Computed values

intermetallic CaLaZnCu (P3m1) by PBEsol -> enthalpy of formation -0.1 eV/atom
strontium palladium platinum germanide Sr2PdPtGe6 (Amm2) by PBEsol -> enthalpy of formation -0.6 eV/atom